DFT results

## tetragonal In1 Zn2 Zr3 (P4/mmm)
DFT-r2SCAN results
density of states within about 0.4 eV of the Fermi level: 0.781 states/eV per atom

## hexagonal Sc1 Ti5 (P-62m)
DFT-HSE06 results
density of states within about 0.4 eV of the Fermi level: 0.631 states/eV per atom

## tetragonal In2 Ir1 Rh1 (P4/mmm)
optB88-vdW results
density of states within about 0.4 eV of the Fermi level: 0.495 states/eV per atom
energy of mixing from RhIn and IrIn in the Pm-3m structure: -9.878 meV/atom

## monoclinic ordered PbGe1.5Si1.5 (Pm)
r2SCAN+SOC results
density of states within about 0.4 eV of the Fermi level: 0.091 states/eV per atom

## tetragonal ordered Fe3Al0.5Ga0.5Si2 (I4/mmm), uniaxially strained by +3% along [001]
DFT-HSE06 results
density of states within about 0.4 eV of the Fermi level: 0.190 states/eV per atom
energy relative to the unstrained cell: 11.37 meV/atom
uniaxial stress, positive in tension: 11.28 GPa

## Nb10AgAu (C2/m)
DFT-PBEsol results
density of states within about 0.4 eV of the Fermi level: 0.973 states/eV per atom
shear modulus (Hill average): 56.12 GPa
Young's modulus (Hill average): 153.1 GPa
Poisson's ratio (Hill average): 0.364
longitudinal speed of sound in a polycrystal: 5.167 km/s
transverse speed of sound in a polycrystal: 2.392 km/s

## tetragonal C1 O1 Ta2 (P4/mmm)
DFT-HSE06 results
density of states within about 0.4 eV of the Fermi level: 0.347 states/eV per atom

## tetragonal Cu4 Mg1 P2 (P42/mnm), -1.6% (001) biaxial strain
HSE03 results
density of states within about 0.4 eV of the Fermi level: 0.091 states/eV per atom
energy relative to the unstrained cell: 3.675 meV/atom
mean in-plane stress, positive in tension: -2.803 GPa

## cubic In5 Ni4 Sn3 (P-43m)
SOGGA results
density of states within about 0.4 eV of the Fermi level: 0.357 states/eV per atom

## hexagonal B8 Cd1 Ta3 (P6/mmm)
DFT-r2SCAN results
density of states within about 0.4 eV of the Fermi level: 0.252 states/eV per atom

## Sr2Au3Ga (Pmm2)
SCAN results
density of states within about 0.4 eV of the Fermi level: 0.496 states/eV per atom

## monoclinic ordered Ta0.5Nb0.5PtPd4 (C2/m)
DFT-HSE06 results
density of states within about 0.4 eV of the Fermi level: 0.418 states/eV per atom

## tetragonal C1 Mo1 V1 (I-42d)
optB88-vdW results
density of states within about 0.4 eV of the Fermi level: 0.735 states/eV per atom

## rhombohedral ordered Zr0.25Ti0.75Te2 (R-3m)
DFT (LDA) results
remark: doubtful
density of states within about 0.4 eV of the Fermi level: 0.515 states/eV per atom

## ZrTa3Ge4Te4 (I4mm)
r2SCAN+D3(BJ) results
density of states within about 0.4 eV of the Fermi level: 0.389 states/eV per atom
highest zone-centre vibration of the computed cell: 285.0 cm⁻¹

## Nb4TaTi3Si4 (C2/m)
OFR2 results
density of states within about 0.4 eV of the Fermi level: 0.601 states/eV per atom

## tetragonal Ba1 Sr4 Zn1 (P4/mmm)
DFT-HSE06 results
density of states within about 0.4 eV of the Fermi level: 1.040 states/eV per atom
highest zone-centre vibration of the computed cell: 108.2 cm⁻¹

## Lu2ZnIn (P4/mmm)
r2SCAN+D3(BJ)-ATM results
density of states within about 0.4 eV of the Fermi level: 0.532 states/eV per atom

## tetragonal Ga1 In2 N1 Sb2 (P-4m2)
DFT (LDA) results
density of states within about 0.4 eV of the Fermi level: 0.262 states/eV per atom

## tetragonal In1 Rh2 V2 Zn1 (P4mm)
DFT-PBEsol results
remark: doubtful
density of states within about 0.4 eV of the Fermi level: 0.849 states/eV per atom

## orthorhombic Pt2 Sr1 Y1 Zn1 (F222)
DFT-r2SCAN results
density of states within about 0.4 eV of the Fermi level: 0.493 states/eV per atom
highest zone-centre vibration of the computed cell: 206.0 cm⁻¹

## monoclinic Ag1 B1 Se2 (C2/m)
DFT-HSE06 results
density of states within about 0.4 eV of the Fermi level: 0.244 states/eV per atom

## orthorhombic C2 Hf1 Ta2 (Immm)
DFT-HSE06 results
density of states within about 0.4 eV of the Fermi level: 0.244 states/eV per atom
highest zone-centre vibration of the computed cell: 734.0 cm⁻¹

## tetragonal Ba1 Sb1 Sc1 (P4/nmm)
DFT (LDA) results
remark: doubtful: the average over energy may be far from the value at the Fermi level itself, and can even change the other way
density of states within about 0.4 eV of the Fermi level: 1.364 states/eV per atom